alpha-quartz silicon(IV) oxide (P3<sub>2</sub>21), substitutional carbon on the silicon site neighboring substitutional nitrogen on the oxygen site, charge -1, atom: C with 1 N at 1.32 Å and 3 O at 1.45 to 1.49 Å, part of the defect | r²SCAN ΔSCF (remark: such values missed their lab check) | C 1s core-level binding energy shift relative to substitutional C on the Si site in charge state 0 -3.09 eV | initial-state contribution to the C 1s core-level shift relative to substitutional C on the Si site in charge state 0 -2.78 eV | final-state contribution to the C 1s core-level shift relative to C on the Si site in charge state 0 -0.31 eV